With r²SCAN, we obtain for BaMn₃FeF₁₁ (R3) an incompressibility of 33 GPa.